Computed values

Within r2SCAN+rVV10 shifted to the HSE06 gap, C₁₃H₁₄N₆O₆ (P1̄) is found to have an index of refraction at 31° to the a-axis for a wavelength of 589 nm of 1.48, a n(589 nm, E nearly ⊥ ac) of 1.87 and a principal refractive index at 589 nm (axis inclined 43° to c) of 1.95.
Within r2SCAN shifted to the HSE06 gap + SOC, C₁₂H₂₈Br₁₂Cu₆N₄Pb (R3̄) is found to have a n(E ⊥ c) at 589 nm of 1.95 and a nc(589 nm) of 1.98.
Within r2SCAN shifted to the HSE06 gap, CaCuO₇V₂ (P2/c) is found to have a refractive index along the a axis at 589 nm of 1.87, a refractive index along the b axis at 589 nm of 2.08 and a nc(589 nm) of 2.10.
Within r2SCAN+rVV10 shifted to the HSE06 gap, K₈Sb₂Te (Immm) is found to have a refractive index along the a axis at 589 nm of 2.79, a refractive index along the b axis at 589 nm of 2.81 and a nc(589 nm) of 3.00.
LiAc4PtO8 (Cmmm) was studied in r2SCAN shifted to the HSE06 gap, where its refractive index along the a axis at 589 nm equals 1.65, its refractive index along the b axis at 589 nm equals 2.17 and its nc(589 nm) equals 1.78.
KP₁₅ (potassium pentadecaphosphide) (P1̄) was studied in r2SCAN+rVV10 shifted to the HSE06 gap, where its index of refraction at 48° to the a-axis for a wavelength of 589 nm equals 2.91, its principal refractive index at 589 nm (axis inclined 34° to c) equals 3.07 and its 589 nm refractive index along an indicatrix axis inclined at 44° to b equals 3.49.
Within r2SCAN shifted to the HSE06 gap, Na2CuO2 (Immm) is found to have a refractive index along the a axis at 589 nm of 2.49, a refractive index along the b axis at 589 nm of 1.80 and a nc(589 nm) of 1.99.
C₁₆H₁₇NO₂S (P2₁) was studied in r2SCAN+rVV10 shifted to the HSE06 gap, where its index of refraction at 3° to the a-axis for a wavelength of 589 nm equals 1.65, its refractive index along the b axis at 589 nm equals 1.78 and its refractive index at 589 nm for light polarized nearly perpendicular to the ab plane equals 1.89.
Within r2SCAN+rVV10 shifted to the HSE06 gap, Rb2Sc2PaSe6 (C2/m) is found to have a refractive index at 589 nm for light polarized nearly perpendicular to the ab plane of 2.20, an index of refraction at 4° to the a-axis for a wavelength of 589 nm of 2.44 and a refractive index along the b axis at 589 nm of 2.45.
Within r2SCAN+rVV10 shifted to the HSE06 gap, Ag₂CdCl₆Pb (R3̄) is found to have a n(E ⊥ c) at 589 nm of 2.00 and a nc(589 nm) of 2.02.
CoIrLaO₆Ra (P1) was studied in r2SCAN+U shifted to the HSE06 gap, where its 589 nm refractive index along an indicatrix axis inclined at 53° to b equals 2.50, its principal refractive index at 589 nm (axis inclined 35° to c) equals 2.67 and its index of refraction at 32° to the a-axis for a wavelength of 589 nm equals 3.19.
Within r2SCAN+U+rVV10 shifted to the HSE06 gap, MoOF₃ (molybdenum oxide trifluoride) (Cm) is found to have a refractive index along the b axis at 589 nm of 1.97, an index of refraction at 28° to the a-axis for a wavelength of 589 nm of 2.28 and a principal refractive index at 589 nm (axis inclined 28° to c) of 3.29.
Cs₃GaP₂ (P2₁/c) was studied in r2SCAN+rVV10 shifted to the HSE06 gap, where its index of refraction at 10° to the a-axis for a wavelength of 589 nm equals 2.40, its refractive index along the b axis at 589 nm equals 2.90 and its principal refractive index at 589 nm (axis inclined 19° to c) equals 3.07.
Within r2SCAN shifted to the HSE06 gap + SOC, PbBi6PtI12 (R-3) is found to have a n(E ⊥ c) at 589 nm of 3.36 and a nc(589 nm) of 3.94.
Within r2SCAN shifted to the HSE06 gap, MoO₆Sr₂Zn (C2/m) is found to have a refractive index along the b axis at 589 nm of 2.29, an index of refraction at 5° to the a-axis for a wavelength of 589 nm of 2.30 and a refractive index at 589 nm for light polarized nearly perpendicular to the ab plane of 2.31.
MgSb₄Se₇ (C2/m) was studied in r2SCAN+rVV10 shifted to the HSE06 gap, where its refractive index along the b axis at 589 nm equals 4.30, its principal refractive index at 589 nm (axis inclined 14° to c) equals 4.06 and its index of refraction at 29° to the a-axis for a wavelength of 589 nm equals 4.81.
Br₈Fe₂MnTl (Cm) was studied in r2SCAN+U+rVV10 shifted to the HSE06 gap, where its principal refractive index at 589 nm (axis inclined 3° to c) equals 2.09, its refractive index along the b axis at 589 nm equals 2.15 and its refractive index n for 589 nm light polarised nearly normal to the b–c plane equals 2.15.
Within r2SCAN+rVV10 shifted to the HSE06 gap, TlPbI₃ (thallium lead triiodide) (Cmcm) is found to have a refractive index along the a axis at 589 nm of 2.78, a refractive index along the b axis at 589 nm of 2.69 and a nc(589 nm) of 2.67.
Within r2SCAN+rVV10 shifted to the HSE06 gap, Al2Te2IBr (Cm) is found to have a nc(589 nm) of 2.26, a refractive index along the a axis at 589 nm of 2.30 and a refractive index along the b axis at 589 nm of 2.39.
Ag₂F₈GeHg (P2/m) was studied in r2SCAN shifted to the HSE06 gap, where its principal refractive index at 589 nm (axis inclined 43° to c) equals 1.56, its refractive index along the b axis at 589 nm equals 1.61 and its index of refraction at 46° to the a-axis for a wavelength of 589 nm equals 1.70.
CdF₆Pb (R3̄) was studied in r2SCAN shifted to the HSE06 gap, where its n(E ⊥ c) at 589 nm equals 1.59 and its nc(589 nm) equals 1.60.
Within r2SCAN+U shifted to the HSE06 gap, FrMnFeF6 (Imma) is found to have a refractive index along the a axis at 589 nm of 1.73, a refractive index along the b axis at 589 nm of 1.61 and a nc(589 nm) of 1.87.
Within r2SCAN+U shifted to the HSE06 gap, BiCr₂O₈Y (F222) is found to have a refractive index along the a axis at 589 nm of 2.34, a refractive index along the b axis at 589 nm of 2.42 and a nc(589 nm) of 2.45.
Cl₄I₂NbRb₂ (Fmmm) was studied in r2SCAN+rVV10 shifted to the HSE06 gap, where its refractive index along the a axis at 589 nm equals 2.05, its refractive index along the b axis at 589 nm equals 1.92 and its nc(589 nm) equals 2.12.